Compound & Space group & Case & Functional & Remark & Result \\
\hline
CsHgN3O6 & R3 & - & SCAN0 & - & computed band gap 3.55 eV \\
BaNiCu$_2$ & No. 160 & - & LAK & - & computed band gap 0.00 eV \\
RuIrO$_4$ & No. 65 & +3% [010] uniaxial strain, lateral dimensions fixed & PET-OMat-S (machine-learned potential) & - & energy relative to the unstrained cell 12.96 meV/atom; uniaxial stress, positive in tension 12.24 GPa \\
Ta2Nb2SiC2 & R3m & R3m order with 43% unlike pairs & r²SCAN & - & volume 14.0 Å³/atom \\
MnP-type MoAs & - & -1% isotropic strain within the (001) plane & CHGNet 0.3.0 (machine-learned potential) & - & energy relative to the unstrained cell 1.011 meV/atom; mean in-plane stress, positive in tension -0.971 GPa \\
UNi$_2$Ge$_2$ & No. 139 & +2% isotropic strain within the (100) plane & DFT-LDA & - & density of states within about 0.4 eV of the Fermi level 1.744 states/eV per atom; largest spin moment on one atom 1.744 μB \\
Sn2Si5C & I-4 & +2.4% biaxial strain in the (001) plane & r²SCAN & - & strain normal to the (001) plane -2.191 % \\
ZrTiVN$_4$ & No. 36 & - & HSE & - & volume 10.0 Å³/atom \\
MgTi2Pt9 & P4/mmm & - & SevenNet-l3i5 (machine-learned potential) & - & shear modulus (Hill average) 69.78 GPa; Young's modulus (Hill average) 188.6 GPa; elastic constant C11 289.7 GPa; elastic constant C12 176.6 GPa; elastic constant C13 172.3 GPa; elastic constant C33 282.7 GPa \\
Li2RaPbSe4 & No. 121 & - & sX-LDA & - & electron effective mass 0.39 m_e \\
TiRh$_7$ & No. 225 & -1% isotropic strain within the (110) plane & GFN1-xTB (tight binding) & - & energy relative to the unstrained cell 3.106 meV/atom; mean in-plane stress, positive in tension -3.837 GPa \\
InAl2C & P63/mmc & - & r²SCAN & - & elastic constant C33 245.3 GPa; elastic constant C44 27.73 GPa; Poisson's ratio (Hill average) 0.260; longitudinal speed of sound in a polycrystal 6.144 km/s; transverse speed of sound in a polycrystal 3.501 km/s; elastic Debye temperature 472.5 K \\
Ti$_3$Pd$_5$ & No. 123 & uniaxially strained by +1.2% along [100] & r²SCAN & - & volume 15.4 Å³/atom \\
PbZn5S5Se & P3m1 & on the lattice of HgZn5S5Se & HSE & - & computed smallest direct gap 2.246 eV; hole mass (harmonic mean over directions) 0.598 m_e \\
TiSnS2Se2 & C2/m & +0.8% biaxial strain in the (100) plane & HSE & - & computed band gap 0.00 eV \\
Mg3S2Se & Cm & - & WC & - & computed band gap 2.82 eV \\
Zr$_2$VS$_4$Te$_2$ & No. 8 & - & rev-vdW-DF2 & - & lattice constant a 13.99 Å; lattice constant b 3.600 Å; lattice constant c 9.348 Å; density 4.678 g/cm³; mean distance to the nearest neighbour 2.549 Å; β of the conventional cell 111.5 ° \\
VSnPtS$_6$ & No. 8 & - & OFR2 & - & computed band gap 0.00 eV \\
Nb$_2$Mn$_3$Pt & No. 194 & - & PET-OMat-S (machine-learned potential) & - & volume 14.0 Å³/atom \\
Fe$_3$PtPd$_4$ & No. 47 & - & SCAN & - & magnetic moment 1.39 μB/atom \\
Pb$_2$HfO$_4$ & No. 139 & at a pressure of 15 GPa & mTASK & - & computed band gap 3.07 eV \\
cubic perovskite KYbF3 & Pm-3m & - & GGA-PBEsol & 4f levels left out & computed band gap 6.27 eV \\
Hf$_3$TiSe$_8$ & No. 166 & at a pressure of 4.5 GPa & r2SCAN+D3(BJ) & - & volume 22.6 Å³/atom \\
Cu$_6$InSn & No. 187 & - & r²SCAN & - & density of states within about 0.2 eV of the Fermi level 0.280 states/eV per atom \\
La3FeIn & Pm-3m & - & r²SCAN & - & bulk modulus 50 GPa \\
HfTi$_7$N$_8$O$_4$ & No. 44 & - & GGA-PBEsol & - & shear modulus (Hill average) 43.89 GPa; Young's modulus (Hill average) 121.5 GPa; Poisson's ratio (Hill average) 0.384; longitudinal speed of sound in a polycrystal 7.635 km/s; transverse speed of sound in a polycrystal 3.311 km/s \\
Mg2CdZnTe4 & I-42m & -1% biaxial strain in the (001) plane & GGA-PBEsol & - & electron effective mass 0.12 m_e \\
RhPdIn$_2$ & No. 123 & P4/mmm-ordered, unlike-pair fraction 67% & HSE & doubtful & density of states within about 0.4 eV of the Fermi level 0.366 states/eV per atom \\
In$_2$AlGaSe$_6$ & No. 160 & uniaxially strained by -0.75% along [11-20] & PET-MAD-S 1.6+D3(BJ) (machine-learned potential) & - & volume 25.2 Å³/atom \\
C$_8$H$_{20}$AuF$_6$N$_4$P & No. 12 & at a pressure of 4 GPa & rVV10 & doubtful & hole mass (harmonic mean over directions) 2.507 m_e \\
CsNa$_2$TaSe$_3$O & No. 8 & at a pressure of 2 GPa & GGA-PBEsol & doubtful & electron effective mass 1.54 m_e \\
VMnAl$_2$ & No. 123 & - & DFT-LDA & - & volume 12.9 Å³/atom \\